DFT results

Compound & Space group & Functional & Remark & Magnetic moment [μB per atom] \\
\hline
La5Pd2Al3 & Cmcm & DFT (r2SCAN) & - & 0.00 \\
Bi4Sb3Te & Pm & vdW-DF-cx & - & 0.00 \\
germanium ditelluride & P2$_{1}$/c & r²SCAN+rVV10 & - & 0.00 \\
AlZnYGe$_{2}$ & P3m1 & DFT (r2SCAN) & - & 0.00 \\
monoclinic indium vanadate & C2/m & hybrid DFT (HSE06) & - & 0.00 \\
A15 Mo3Al & Pm-3n & DFT (r2SCAN) & - & 0.00 \\
AlZnHf & Imma & DFT (r2SCAN) & the magnetic order is undecided & 0.00 \\
Cu$_{8}$As & I4/mmm & DFT (r2SCAN) & - & 0.00 \\
Sn$_{6}$SiO$_{8}$ & P6$_{3}$mc & r²SCAN+rVV10 & - & 0.00 \\
GaZnAsS & R3m & r²SCAN+rVV10 & - & 0.00 \\
lanthanum sesquisulfide & Pnma & HSE06+D3 & - & 0.00 \\
PbZr$_{2}$N & P6$_{3}$/mmc & DFT (r2SCAN) & - & 0.00 \\
In$_{4}$HgP$_{4}$S & R3m & r²SCAN+rVV10 & - & 0.00 \\
MnMoV$_{6}$ & R$\bar{3}$m & DFT (r2SCAN) & - & 0.00 \\
PdSr$_{3}$P$_{4}$ & Immm & DFT (r2SCAN) & - & 0.00 \\
freieslebenite PbAgSbS$_{3}$ & - & DFT (r2SCAN) & - & 0.00 \\